Calculated properties

## reduced-density amorphous InGaZnO4 (ρ = 5.53 g cm⁻³), O atom (neighbours Zn at 2.00 Å (which has 4 O), Zn at 2.04 Å (4 O), In at 2.14 Å (5 O), In at 2.20 Å (4 O); 3.53 Å from the defect) at an O vacancy holding one H (charge 0; as H on metal; the missing O was bonded to 3 In and 1 Zn; nearest metals In at 1.8 Å, Zn at 2.2 Å, In at 2.5 Å, In at 2.7 Å and In at 2.8 Å)
r2SCAN meta-GGA results
remark: not checked against measurements; a learned potential made the glass; it may ionize in a larger cell; this form is never the stable one in HSE06
isotropic ¹⁷O hyperfine coupling: -88.0 MHz
principal ¹⁷O hyperfine value (smallest in size): -74.0 MHz
principal ¹⁷O hyperfine value (middle in size): -74.0 MHz
principal ¹⁷O hyperfine value (largest in size): -115 MHz

## 4H-SiC, pair made of the C self-interstitial and Ga substituting for Si (C_i–Ga_Si), 4H host, defect with charge -1 and Cs point-group symmetry
HSE06 at r²SCAN's lattice results
bond length C-C (at the defect): 1.343 Å

## gas-phase dissociative electron attachment e⁻ + SnMe3(tBu) → SnMe3 + tBu⁻
ωB97M-V//ωB97X-D3(BJ) results
remark: not checked against measurements
thermochemical threshold energy at 0 K: 2.73 eV

## reaction SF5Br(g) + e⁻ → SF5⁺(g) + Br⁻(g) + e⁻
ωB97M-V//ωB97X-D3(BJ) results
remark: not checked against measurements
thermochemical threshold energy at 0 K: 8.20 eV

## hexagonal Ti3SiC2 in P63/mmc, hexagonal, vacancy-assisted Cu migration, Si-site substitutional–vacancy pair, vacancy also on the Si site
PBEsol on r²SCAN geometries results
remark: the same calculation in r2SCAN missed its lab check; diffusion in real samples may be far faster
activation energy of diffusion with equilibrium vacancies (against bulk Si): 3.35 eV

## amorphous oxide of In and Ga in the atomic ratio 1:1, Ga atom (bonded to 5 O at 1.85 to 2.00 Å), undefected host, quenched structure no. 4
r2SCAN meta-GGA results
remark: such values missed their lab check; a learned potential made the glass
quadrupole coupling C_Q of ⁷¹Ga: -13.7 MHz
field-gradient asymmetry η: 0.65

## formation of [Co(C5H7O2)(H2O)4]⁺ from [Co(H2O)6]²⁺ and C5H7O2⁻ with release of 2 H2O in aqueous solution, ligand, in any protonation state: acetylacetonate
LC-ωPBE-D3(BJ)/SMD//B3LYP-D4 with no outer waters results
remark: the same calculation in ωB97M-V/SMD missed its lab check; the method's mean absolute error on like measurements is 8.8 log units
log10 of the binding constant at 25 °C: 15.1

## cubic Y2O3, N substituting for O (N_O), charge +3, spin 1, about C1 symmetry, nucleus: Y with 5 O at 2.15 to 2.30 Å and 1 N at 2.72 Å, 2.72 Å from the atom with the most spin
HSE06 hybrid DFT results
remark: this charge is never the stable one; the isotropic part lacks core polarization
principal ⁸⁹Y hyperfine value (smallest in size): -0.59 MHz
principal ⁸⁹Y hyperfine value (middle in size): -0.63 MHz
principal ⁸⁹Y hyperfine value (largest in size): -3.54 MHz

## quartz (SiO2) in P3221, trigonal, As substituting for Si (As_Si), spin magnetic moments of 0 and 1 μB in charge states +1 and 0, respectively
r2SCAN meta-GGA results
remark: one charge is never the lowest (negative U); such values missed their lab check
relaxation energy (charge +1, from the geometry of charge 0): 2.64 eV
Huang Rhys factor (charge +1, from the geometry of charge 0): 79
effective phonon energy (charge +1, along the +1/0 configuration coordinate): 30 meV
relaxation energy (charge 0, from the geometry of charge +1): 2.31 eV
Huang Rhys factor (charge 0, from the geometry of charge +1): 61
effective phonon energy (charge 0, along the +1/0 configuration coordinate): 34 meV

## CH3CH2C adsorbed on the Al-terminated θ-CuAl2(001) surface
optB88-vdW//rev-vdW-DF2 results
remark: the same calculation in rev-vdW-DF2 missed its lab check
formation energy (against CH4(g) and H2(g)): 1.90 eV

## ScCl3⁻ + CO⁺ ion-pair channel of gas-phase ScCl3(CO) under electron impact
r²SCAN-D4//ωB97X-D3(BJ) results
remark: not checked against measurements
thermochemical threshold energy at 0 K: 12.71 eV

## the reaction RuO3(OH)* + H* → RuO3* + H2O* on Al-terminated RuAl(100)
optB88-vdW//rev-vdW-DF2 results
remark: this method puts whole depositions too far uphill
reaction energy (each species adsorbed separately): 1.12 eV